Task: estimate the HSE06 ΔSCF on r2SCAN+rVV10 geometries result for an N atom (in C6H18N3O3Sn; bonded to 2 C and Sn; accepting an H bond from O; one of 3 alike) of the adsorbed product of the step O-Sn(NMe2)3* + O3 → O-Sn(NMe2)2(NMeCH2-OOOH)* (earlier: Sn(NMe2)4 binds at O-H and loses NMe2 as HNMe2) on α-cristobalite SiO2(101) with 4.9 single silanols per nm² (coverage 0.61 per nm²) (remark: not checked against measurements; the product may have lower forms).
Answer: N 1s CLS w.r.t. N coordinated to 2 C and 1 Sn in a free Sn(NMe2)4 molecule 1.18 eV

Q: What does HSE06 ΔSCF on r2SCAN geometries give for the P-Mg pair (P_Si–Mg_Si) in beta-silicon nitride (space group #176) (charge -1, atom: N with 1 P at 1.57 Å, 1 Si at 1.70 Å and 1 Mg at 1.98 Å, 1.6 Å from the defect) (remark: such values missed their lab check)?
A: The N 1s binding energy shift with respect to the corresponding site in the pristine bulk is -0.95 eV and the N 1s binding energy minus its site-averaged value in the defect-free lattice is -0.85 eV.